{"formula": "Al1 In1 N2", "sg": "Cmmm", "xc": "DFT (PBEsol)", "computed direct gap Eg,dir [eV]": 1.835, "measured": "Al0.5In0.5N (alloy, wurtzite, P63mc): optical gap 2.56 eV (film, sputtered on sapphire, degenerate n-type 10^20-10^21 cm-3, Burstein-Moss shifted)"}